Computed values

Q: What does DFT-r2SCAN give for a neutral Sb vacancy (site 3 of 3) in InGa5As3Sb3 (Pmm2) (24-atom cell) (remark: doubtful)?
A: The net spin moment of the cell is 0.469 μB and the largest spin moment on one atom is 0.056 μB.

Q: What does OFR2 give for a neutral native lithium interstitial (Li_i) in monoclinic RuMgLi2O4 (P2/m) (32 atoms/cell)?
A: The net spin moment of the cell is 7.001 μB and the largest spin moment on one atom is 1.384 μB.

Task: estimate the AM05 result for phosphorus on the oxygen site (P_O) (site 5 of 5) in monoclinic Lu2Si2O7 (P2_1/m) (sublattice concentration 1/28).
Answer: net spin moment of the cell 1 μB and largest spin moment on one atom 0.316 μB

Q: What does r2SCAN+D3(BJ)-ATM give for a neutral missing boron atom (V_B) in trigonal Al2BP2As (P3m1) (54 atoms/cell)?
A: The net spin moment of the cell is 1 μB and the largest spin moment on one atom is 0.094 μB.

Task: estimate the HISS result for manganese on the scandium site (Mn_Sc) in orthorhombic ScUS3 (Cmcm) (sublattice concentration 1/6).
Answer: net spin moment of the cell 21.54 μB and largest spin moment on one atom 4.277 μB

Q: What does PBEsol+SOC give for yttrium on the tantalum site (Y_Ta) in orthorhombic Ta2O5 (Cmmm) (sublattice concentration 1/8) (remark: doubtful: the moment doesn't fit the electron count, so bands are partly filled on this k-mesh)?
A: The net spin moment of the cell is 0.933 μB, the largest spin moment on one atom is 0.191 μB and the largest orbital moment on one atom, in size is 0.002 μB.

Q: What does mBEEF give for a neutral H vacancy in HC2N3 (Cmc21) (48-atom cell)?
A: The net spin moment of the cell is 1 μB and the largest spin moment on one atom is 0.573 μB.

Q: What does DFT-r2SCAN give for a neutral Zn vacancy in CoNiZnGe (F-43m) (32-atom cell) (remark: doubtful)?
A: The net spin moment of the cell is 10.43 μB.

Q: What does DFT-PBEsol give for a neutral native copper interstitial (Cu_i) in rhombohedral CuRhIrBa (R3m) (32 atoms/cell) (remark: doubtful)?
A: The net spin moment of the cell is 2.096 μB.

Task: estimate the DFT-PBEsol result for Se substituting for Cl (6-fold site) in Cs2InCl5 (P4/mmm) (1 in 20).
Answer: net spin moment of the cell 1 μB and largest spin moment on one atom 0.567 μB

Task: estimate the DFT-r2SCAN result for arsenic on the oxygen site (As_O) (site 3 of 4) in monoclinic Ga4CaO7 (C2/c) (sublattice concentration 1/14).
Answer: net spin moment of the cell 1 μB and largest spin moment on one atom 0.397 μB

Task: estimate the TASK result for a neutral interstitial copper atom (Cu_i) in rhombohedral MoNiF6 (R-3) (32 atoms/cell).
Answer: net spin moment of the cell 1 μB and largest spin moment on one atom 2.208 μB

Q: What does r2SCAN+rVV10 give for bismuth on the cadmium site (Bi_Cd) (site 1 of 2) in monoclinic ZnCdS2 (Cm) (sublattice concentration 1/8)?
A: The net spin moment of the cell is 1 μB and the largest spin moment on one atom is 0.277 μB.

Task: estimate the DFT-r2SCAN result for antimony on the titanium site (Sb_Ti) in tetragonal TiHf2SiO8 (I-4m2) (sublattice concentration 1/4).
Answer: net spin moment of the cell 1 μB and largest spin moment on one atom 0.139 μB

Task: estimate the r2SCAN+D3(BJ)-ATM result for a neutral missing vanadium atom (Va_V) in a sheet of V2MgO2F8 (26 atoms/cell).
Answer: net spin moment of the cell 1 μB and largest spin moment on one atom 0.496 μB

Q: What does DFT (LDA) give for a neutral Br vacancy (site 6 of 6) in CsLi2YBr6 (P1) (30-atom cell)?
A: The net spin moment of the cell is 1 μB and the largest spin moment on one atom is 0.442 μB.

Q: What does DFT-r2SCAN give for a neutral missing cobalt atom (V_Co) in triclinic CoLaN3 (P-1) (30 atoms/cell)?
A: The net spin moment of the cell is 1 μB and the largest spin moment on one atom is 1.212 μB.

Q: What does r2SCAN+D3(BJ) give for a neutral I vacancy (site 1 of 3) in Ca2PbI6 (R-3m) (36-atom cell)?
A: The net spin moment of the cell is 1 μB and the largest spin moment on one atom is 0.047 μB.

Q: What does LMBJ give for antimony on the silicon site (Sb_Si) (site 4 of 4) in monoclinic SiO2 (C2) (x_Sb = 25%)?
A: The net spin moment of the cell is 1 μB and the largest spin moment on one atom is 0.290 μB.

Task: estimate the DFT (LDA) result for chlorine on the oxygen site (Cl_O) in tetragonal IrBa2O4 (P4/mmm) (sublattice concentration 1/16) (remark: not the ground state; doubtful: the moment doesn't fit the electron count, so bands are partly filled on this k-mesh).
Answer: net spin moment of the cell 10.58 μB and largest spin moment on one atom 1.493 μB

Task: estimate the DFT-r2SCAN result for platinum on the phosphorus site (Pt_P) in chalcopyrite-type CuPN2 (x_Pt = 10%).
Answer: net spin moment of the cell 1 μB and largest spin moment on one atom 0.177 μB

Task: estimate the DFT-r2SCAN result for a neutral missing ruthenium atom (V_Ru) in monoclinic RuK2F2Cl4 (C2/m) (36 atoms/cell).
Answer: net spin moment of the cell 6 μB and largest spin moment on one atom 1.616 μB

Task: estimate the PBEsol+U result for a neutral interstitial hydrogen atom (H_i) in tetragonal NpLi4O5 (I4/m) (30 atoms/cell).
Answer: net spin moment of the cell 4 μB and largest spin moment on one atom 1.684 μB

Q: What does DD-r2SCANH give for lithium on the gallium site (Li_Ga) in zinc-blende GaN (sublattice concentration 1/16) (remark: doubtful)?
A: The net spin moment of the cell is 0.250 μB and the largest spin moment on one atom is 0.041 μB.